We ran rigid-ion Morse (force field) on monoclinic Al4GeO8 (C2/m) and found that its volume is 10 Å³ per atom.